First-principles data

compound & case & theory & remark & result \\
\hline
V_O–H complex with a single H in a-InGaZnO$_{4}$ (quenched at 270 K/ps) & site-averaged, N = 3, first shell 2 In + 2 Zn, E$_{C}$ − E$_{F}$ = 0, w.r.t. ½O$_{2}$ and ½H$_{2}$ & HSE06 & a learned potential made the glass; not checked against measurements; some of its traps are shallow in r2SCAN, and may ionise in a larger cell & formation energy at charge -1 4.35 eV \\
CCCC on Ru(10-11) & - & rev-vdW-DF2 & this method missed its lab check & ΔE$_{f}$ [CH$_{4}$(g)/H$_{2}$(g) reference] 5.34 eV \\
CH$_{3}$CO on Ir(211) & - & rev-vdW-DF2 & this method missed its lab check & ΔE$_{f}$ (vs. CH$_{4}$(g), H$_{2}$O(g), H$_{2}$(g)) 0.84 eV \\
CH$_{3}$CHC(O)CHCHCCH on Mo(110) & - & optB88-vdW//rev-vdW-DF2 & the same calculation in rev-vdW-DF2 missed its lab check & ΔE$_{f}$ (vs. CH$_{4}$(g), H$_{2}$O(g), H$_{2}$(g)) 4.32 eV \\
B-precovered Rh(111) (23.8 B per nm²) with adsorbed CH & surface cell area 1.01 nm² & RPBE//rev-vdW-DF2 & the same calculation in rev-vdW-DF2 missed its lab check on clean surfaces; the surface itself rearranges; the layer rearranges into a lower form than its reference & ΔE$_{f}$ [CH$_{4}$(g)/H$_{2}$(g) reference] 0.76 eV; E$_{ads}$ − E$_{ads}$(clean surface), positive if weaker -0.26 eV \\